Simulation summary

Crystal  Space group  System  Theory  Calculated band gap [eV]  observed
W5MgO16  Pc  -  r²SCAN+U  0.8  -
Ba8Zr3TiSe2S14  P4mm  -  HSE06 hybrid DFT  1.0  -
Ba3Si4Se  I4/mcm  -  HSE06 hybrid DFT  1.2  -
ordered PtIn0.5Ga0.5  Pmmn  -  r2SCAN meta-GGA  0.0  -
InSbSe  P3m1  -  HSE06 with spin-orbit coupling  0.3  -
Zr5Ge3Te  Cmcm  -  r2SCAN meta-GGA  0.0  -
Fe16Mn6Ge7  Fm-3m  -  r2SCAN meta-GGA  0.0  -
Y31Ca15NaGeO64  R3m  -  HSE06 hybrid DFT  5.2  -
Al3AsS3  P3m1  -  HSE06 hybrid DFT  1.9  -
RbB4CN3  C2/c  -  r2SCAN meta-GGA  1.6  -
Cs2PtTe2  Immm  -  HSE06 hybrid DFT  1.8  -
ordered GaSb0.125As0.875  R3m  -  HSE06 hybrid DFT  0.4  -
Sr2Ga  Pnma  -  r2SCAN meta-GGA  0.0  -
BaRh2Se4  P21/m  start: r²SCAN  GW (G₀W₀@r²SCAN)  1.5  -
InCdNaI2Br2  Pnma  -  HSE06 hybrid DFT  2.9  -
TlLu7Ge4O20  Pc  -  r2SCAN meta-GGA  2.8  -
Ca2CsNH2  P-3m1  -  G0W0 with spin-orbit coupling  1.9  -
cubic hafnium oxide  Fm-3m  -  r2SCAN meta-GGA  4.3  HfO2 (phase not stated): band gap = 5.5 eV
In2ScTl3Se6  C2/m  -  HSE06 hybrid DFT  0.4  -
In16Ag16PSe15S15At  P1  -  HSEsol  0.8  -
Cu2ReCl6  P21/c  -  HSE06 hybrid DFT  2.2  -
zircon-type ScAsO4  I41/amd  -  G0W0 with spin-orbit coupling  6.9  -
Fe2ScSiC  Cmcm  -  HSE06 hybrid DFT  0.0  -
CdMgSi2P4  I-4  -  r²SCANh  2.2  -
Mn2Al2Si  P4/nmm  -  r2SCAN meta-GGA  0.0  -
SnCd3  Pmmn  -  r2SCAN meta-GGA  0.0  -
Ni2Cs4Te5S  C2  -  HSE06 hybrid DFT  1.2  -
Sr23HgZr4O32  Cmmm  -  PBE0  4.2  -
InMgCuBaSe4  I-4  -  DD-RSH-CAM with spin-orbit coupling  2.2  -
GaO2H2Cl  C2/c  -  HSE06 hybrid DFT  6.1  -
Bi3Zr2Lu3  P63/mcm  -  r²SCAN+rVV10  0.0  -
Hg2Cd2TeSe3  C2  -  r²SCAN+rVV10  0.2  -